When CuMgV2O7 (space group P2/c) is calculated with r2SCAN+U, the bulk modulus is 84 GPa.

We ran r2SCAN meta-GGA on Al3TiB8 (space group P6/mmm, #191) and found that its bulk modulus is 209 GPa.

When In2Cs2O3 (space group R32, #155) is calculated with r2SCAN+rVV10, the bulk modulus is 53 GPa.

We ran r2SCAN meta-GGA on NbInLaLiN4 (space group I-4, #82) and found that its bulk modulus is 84 GPa.

When Te2Se (space group C2, #5) is calculated with r2SCAN+rVV10, the bulk modulus is 23 GPa.

When Sc2B2O (space group R-3m, #166) is calculated with r2SCAN meta-GGA, the bulk modulus is 192 GPa.

When Heusler InPd2Er is calculated with r2SCAN+rVV10, the bulk modulus is 126 GPa.

We ran r2SCAN+rVV10 on stannite copper cadmium tin sulphide and found that its bulk modulus is 75 GPa.

When SnAl3KP4 (space group P3m1, #156) is calculated with r2SCAN+rVV10, the bulk modulus is 57 GPa.

When BiRbO3 (space group Pm-3m, #221) is calculated with r2SCAN meta-GGA, the bulk modulus is 102 GPa.

When Ti5B6 (space group Cmmm, #65) is calculated with r2SCAN meta-GGA, the bulk modulus is 226 GPa.

We ran r2SCAN meta-GGA on TaSnS2 (space group P63/mmc, #194) and found that its bulk modulus is 79 GPa.